Within r2SCAN+U+rVV10 shifted to the HSE06 gap, Fe2SnCl8 [#12] is found to have a calculated excess of the optical onset over the energy gap of 0.00 eV, a lowest photon energy with direct absorption coefficient α_dir ≥ 10 μm⁻¹ of 2.54 eV, a direct-transition absorption coefficient α(589 nm) of 0.00 per μm and a η_max of an ideal 0.5 μm thick solar cell (direct transitions only) of 12.9 %.
Sb2Te3 [#12] was studied in r2SCAN+rVV10 shifted to the HSE06 gap, where its calculated excess of the optical onset over the energy gap equals 0.18 eV, its lowest photon energy with direct absorption coefficient α_dir ≥ 10 μm⁻¹ equals 1.17 eV, its direct-transition absorption coefficient α(589 nm) equals 87 per μm and its η_max of an ideal 0.5 μm thick solar cell (direct transitions only) equals 13.9 %.
Within r2SCAN+U shifted to the HSE06 gap, La3Cr2AmV2O12 [#3] is found to have a calculated excess of the optical onset over the energy gap of 0.04 eV, a lowest photon energy with direct absorption coefficient α_dir ≥ 10 μm⁻¹ of 2.02 eV, a direct-transition absorption coefficient α(589 nm) of 19 per μm and a η_max of an ideal 0.5 μm thick solar cell (direct transitions only) of 17.4 %.
Within r2SCAN+rVV10 shifted to the HSE06 gap, La4N2S3 [C2/m] is found to have a calculated excess of the optical onset over the energy gap of 0.70 eV, a lowest photon energy with direct absorption coefficient α_dir ≥ 10 μm⁻¹ of 3.28 eV, a direct-transition absorption coefficient α(589 nm) of 0.00 per μm and a η_max of an ideal 0.5 μm thick solar cell (direct transitions only) of 8.4 %.
Within r2SCAN shifted to the HSE06 gap, BaRu(BO3)2 [#148] is found to have a calculated excess of the optical onset over the energy gap of 0.19 eV, a lowest photon energy with direct absorption coefficient α_dir ≥ 10 μm⁻¹ of 2.10 eV and a η_max of an ideal 0.5 μm thick solar cell (direct transitions only) of 14.6 %.
Within r2SCAN shifted to the HSE06 gap, Cs2BO3 [#194] is found to have a calculated excess of the optical onset over the energy gap of 0.09 eV, a lowest photon energy with direct absorption coefficient α_dir ≥ 10 μm⁻¹ of 2.09 eV and a η_max of an ideal 0.5 μm thick solar cell (direct transitions only) of 14.1 %.
Within r2SCAN shifted to the HSE06 gap, YMgAlS4 [#74] is found to have a calculated excess of the optical onset over the energy gap of 1.01 eV, a lowest photon energy with direct absorption coefficient α_dir ≥ 10 μm⁻¹ of 4.15 eV, a direct-transition absorption coefficient α(589 nm) of 0.00 per μm and a η_max of an ideal 0.5 μm thick solar cell (direct transitions only) of 7.7 %.
Within r2SCAN shifted to the HSE06 gap, Ca3YbN2I2 [P3m1] is found to have a calculated excess of the optical onset over the energy gap of 0.04 eV, a lowest photon energy with direct absorption coefficient α_dir ≥ 10 μm⁻¹ of 1.85 eV, a direct-transition absorption coefficient α(589 nm) of 12 per μm and a η_max of an ideal 0.5 μm thick solar cell (direct transitions only) of 26.3 %.
W2MoTe2Se4 [#187] was studied in r2SCAN+rVV10 shifted to the HSE06 gap, where its calculated excess of the optical onset over the energy gap equals 0.48 eV, its lowest photon energy with direct absorption coefficient α_dir ≥ 10 μm⁻¹ equals 1.74 eV, its direct-transition absorption coefficient α(589 nm) equals 21 per μm and its η_max of an ideal 0.5 μm thick solar cell (direct transitions only) equals 20.3 %.
Within r2SCAN+rVV10 shifted to the HSE06 gap, Ac2SnI2 [#166] is found to have a calculated excess of the optical onset over the energy gap of 0.13 eV, a lowest photon energy with direct absorption coefficient α_dir ≥ 10 μm⁻¹ of 0.87 eV, a direct-transition absorption coefficient α(589 nm) of 23 per μm and a η_max of an ideal 0.5 μm thick solar cell (direct transitions only) of 20.9 %.
Cu2MoO4 [#70] was studied in r2SCAN shifted to the HSE06 gap, where its calculated excess of the optical onset over the energy gap equals 0.17 eV, its lowest photon energy with direct absorption coefficient α_dir ≥ 10 μm⁻¹ equals 2.61 eV, its direct-transition absorption coefficient α(589 nm) equals 0.00 per μm and its η_max of an ideal 0.5 μm thick solar cell (direct transitions only) equals 16.6 %.
Within r2SCAN+rVV10 shifted to the HSE06 gap, LuTeAt [#59] is found to have a calculated excess of the optical onset over the energy gap of 0.89 eV, a lowest photon energy with direct absorption coefficient α_dir ≥ 10 μm⁻¹ of 3.09 eV, a direct-transition absorption coefficient α(589 nm) of 0.0056 per μm and a η_max of an ideal 0.5 μm thick solar cell (direct transitions only) of 5.1 %.
NaLi2Np3Se6 [#12] was studied in r2SCAN shifted to the HSE06 gap, where its calculated excess of the optical onset over the energy gap equals 0.16 eV, its lowest photon energy with direct absorption coefficient α_dir ≥ 10 μm⁻¹ equals 2.14 eV, its direct-transition absorption coefficient α(589 nm) equals 8.7 per μm and its η_max of an ideal 0.5 μm thick solar cell (direct transitions only) equals 27.4 %.
Within r2SCAN+U shifted to the HSE06 gap, MgMn4O8 [Pm] is found to have a calculated excess of the optical onset over the energy gap of 0.16 eV, a lowest photon energy with direct absorption coefficient α_dir ≥ 10 μm⁻¹ of 2.91 eV, a direct-transition absorption coefficient α(589 nm) of 0.00 per μm and a η_max of an ideal 0.5 μm thick solar cell (direct transitions only) of 7.8 %.
Within r2SCAN+rVV10 shifted to the HSE06 gap, LiBaDyTe3 [#63] (remark: 4f levels left out) is found to have a calculated excess of the optical onset over the energy gap of 0.65 eV, a lowest photon energy with direct absorption coefficient α_dir ≥ 10 μm⁻¹ of 3.01 eV, a direct-transition absorption coefficient α(589 nm) of 0.11 per μm and a η_max of an ideal 0.5 μm thick solar cell (direct transitions only) of 13.0 %.
Within r2SCAN+rVV10 shifted to the HSE06 gap, KSrAs [#62] is found to have a calculated excess of the optical onset over the energy gap of 0.20 eV, a lowest photon energy with direct absorption coefficient α_dir ≥ 10 μm⁻¹ of 2.90 eV, a direct-transition absorption coefficient α(589 nm) of 0.45 per μm and a η_max of an ideal 0.5 μm thick solar cell (direct transitions only) of 17.2 %.